Simulation summary

formula, system, theory, electronic density of states near the Fermi level (within about 0.2 eV) [states/eV per atom]
L21 YAu2In, "(110)-oriented surface, 7.3 Å film", DFT (r2SCAN), 0.459